First-principles data

Q: What does PBEsol give for Al6 Co2 Ni3 Ru1 [Pmm2, No. 25]?
A: The volume is 11.9 Å³ per atom.

Q: What does WC give for Cd2 Mg2 Se1 Te3 [R3m, No. 160]?
A: The calculated widest gap near the Fermi level is 0.755 eV and the calculated gap between filled and empty levels is 0.755 eV.

Q: What does HSE06 give for the (010) surface of NiWO4 [P2/c] (5.6 Å film) (remark: not the ground state)?
A: The mean distance to the nearest neighbour is 1.799 Å, the distance between the film's outermost nuclei is 4.795 Å and the shortest distance between two atoms is 1.747 Å.

Q: What does r2SCAN+rVV10 give for a Cu-for-Zn substitution (site 2 of 2) in Be1 Te2 Zn1 [Cm, No. 8] (substituted fraction x = 1/8)?
A: The substitution energy is 1.28 eV.

Task: estimate the mBEEF result for the (10-11) surface plane of Mo3 N2 [R-3m, No. 166] (film 9.8 angstroms in thickness) (remark: doubtful: it includes the strain energy of another functional's geometry).
Answer: surface energy 2.43 J/m²

Task: estimate the HSE12s result for the (110) surface plane of Ag2 Cu3 F8 [C2/m, No. 12] (film 5.1 angstroms in thickness).
Answer: calculated band gap 4.57 eV

Task: estimate the r2SCAN+SOC result for Zr substituting for Hf in Hf2S [P-3m1] (1 in 18) (remark: doubtful: it includes the strain energy of another functional's geometry).
Answer: substitution energy -0.16 eV

Q: What does PBEsol give for a Ta-for-Sr substitution in tetragonal SrTiO3 [I4/mcm, No. 140] (substituted fraction x = 1/8) (remark: doubtful)?
A: The substitution energy is 5.60 eV.

Q: What does HSE06 give for a neutral Ge-on-As antisite defect (site 4 of 4) in a sheet of As2 Ge1 (48-atom simulation cell)?
A: The calculated widest gap near the Fermi level is 0.670 eV, the calculated gap between filled and empty levels is 0.656 eV, the net spin moment of the cell is 1 μB and the largest spin moment on one atom is 0.269 μB.

Task: estimate the vdW-DF3-opt2 result for Ba1 Ca4 Sr2 [P3m1, No. 156].
Answer: density of states within about 0.4 eV of the Fermi level 1.462 states/eV per atom

Q: What does LDA give for Ge3 S2 Sn1 Te2 [Pm, No. 6]?
A: The calculated gap between filled and empty levels is 0.120 eV.

Task: estimate the r2SCAN result for a S-for-O substitution (5-fold site) in Fe1 La1 O3 [Imma, No. 74] (16.7% S-doped).
Answer: lattice constant a 5.705 Å, lattice constant b 8.466 Å, lattice constant c 5.793 Å, mean distance from the doped site to its 2 nearest neighbours 2.383 Å and change in volume per atom 14.48 %

Q: What does HSE06 give for a (110) film of Ta3Ag2 (about 7 Å thick, with Cu for the outermost Ag)?
A: The calculated band gap is 0.00 eV.

Task: estimate the SevenNet-0 (machine-learned potential) result for Co1 In1 Rh1 Sc1 [F-43m, No. 216].
Answer: bulk modulus 129 GPa

Task: estimate the SOGGA11 result for Ca6 Ir1 Pd3 Sr4 [P1, No. 1] (remark: doubtful: it includes the strain energy of another functional's geometry).
Answer: energy of mixing from Sr2Ca3Ir2 and Sr2Ca3Pd2 in the C2/m structure -11.64 meV/atom

Task: estimate the GAM result for an As-for-P substitution in chalcopyrite CdGeP2 (substituted fraction x = 1/16).
Answer: calculated widest gap near the Fermi level 1.202 eV and calculated gap between filled and empty levels 1.202 eV
As measured, undoped CdGeP2 (I-42d) has a band gap of 1.8 eV.

Q: What does r2SCAN give for a 2D slab of Cl2 Cr1 O2 Tl1 [Pmm2, No. 25] (2-layer-thick film) (remark: doubtful)?
A: The electron affinity is 6.33 eV.

Task: estimate the mBEEF result for Ge2 Lu1 O7 Y1 [C2, No. 5].
Answer: volume 13.8 Å³ per atom

Q: What does HSE06 give for the (010) surface plane of Au4 Pd1 Sc1 [C2/m, No. 12] (film 8.6 angstroms in thickness)?
A: The density of states within about 0.2 eV of the Fermi level is 0.417 states/eV per atom.

Task: estimate the LDA result for Lu2 S2 Te1 [Immm, No. 71].
Answer: calculated band gap 1.54 eV

Q: What does PBEsol give for the (100) surface plane of Au4 In1 Si1 [P-1, No. 2] (film 8.9 angstroms in thickness) (remark: doubtful: the cells may differ in a second way, such as a distortion that only some of them made, so their differences needn't come from the stated change)?
A: The density of states within about 0.2 eV of the Fermi level is 0.359 states/eV per atom.

Q: What does r2SCAN+rVV10 give for a neutral Hf vacancy (site 4 of 4) in C6 Hf4 Ta1 V1 [P1, No. 1] (36-atom supercell, elemental reference states)?
A: The formation energy is 7.92 eV.

Task: estimate the r2SCAN+SOC result for an Y-for-Hf substitution (6-fold site) in Co4 Ge2 Hf3 Si2 [C2/m, No. 12] (substituted fraction x = 1/9).
Answer: density of states within about 0.4 eV of the Fermi level 0.604 states/eV per atom

Q: What does HSE06 give for the (010) surface plane of Cd3 Se1 Te4 Zn2 [Imm2, No. 44] (film 4.4 angstroms in thickness)?
A: The calculated smallest direct gap is 2.392 eV.

Q: What does r2SCAN+rVV10 give for a La-for-Ba substitution in Ba1 Cr1 S2 [P4/nmm, No. 129] (substituted fraction x = 1/8) (remark: doubtful: it includes the strain energy of another functional's geometry)?
A: The substitution energy is 0.33 eV.

Task: estimate the PBEsol result for a Pb-for-Sb substitution in S1 Sb2 Y3 [P-3m1, No. 164] (substituted fraction x = 1/8).
Answer: density of states within about 0.4 eV of the Fermi level 0.318 states/eV per atom

Q: What does MS1 give for a neutral Sn vacancy in Ag3 Mg3 Sn1 [P63/m, No. 176] (28-atom supercell, elemental reference states) (remark: doubtful: it includes the strain energy of another functional's geometry)?
A: The formation energy is 1.26 eV.

Q: What does r2SCAN give for La substituting for Sr in Sr2ZrMnO6 [Fm-3m] (1 in 8) (remark: not the ground state)?
A: The calculated gap between filled and empty levels is 0.000 eV.

Task: estimate the PBEsol result for an Y-for-Lu substitution in B2 Co3 Lu1 [P6/mmm, No. 191] (substituted fraction x = 1/6).
Answer: substitution energy 0.22 eV

Q: What does HSE06 give for Sb1 Se4 Sn2 [Fdd2, No. 43]?
A: The calculated band gap is 0.00 eV.

Task: estimate the HSE06+D3(BJ) result for a neutral Se-on-Pt antisite defect (site 1 of 5) in Pt5 S4 Se3 Te3 [P3m1, No. 156] (45-atom supercell, elemental reference states) (remark: doubtful: it includes the strain energy of another functional's geometry).
Answer: formation energy 2.09 eV

Task: estimate the r2SCAN result for a W-for-Hf substitution (13-fold site) in Hf3 Ru2 Ta1 [P4/mmm, No. 123] (substituted fraction x = 1/12).
Answer: lattice constant a 3.227 Å, lattice constant c 10.15 Å, mean distance from the doped site to its 13 nearest neighbours 2.985 Å and change in volume per atom -1.333 %